SiO$_{2}$(101) (α-cristobalite, 4.9 single silanols/nm²), loss peak (mostly the antisymmetric deformation of CH3 bonded to Si; the lower in wavenumber of 2 such) in the infrared difference spectrum (after less before, reacting groups only, field normal to the surface, 20 cm-1 line width) of the step O-SiMe3* + ZnEt2 → O-ZnEt* + SiMe3Et (earlier: SiMe3(NMe2) binds at O-H and loses NMe2 as HNMe2), 1.6 nm² surface cell by r2SCAN+rVV10 (remark: not checked against measurements; the product may have lower forms) => infrared intensity lost (per cell, as that of one line of the same height) 1.7 km/mol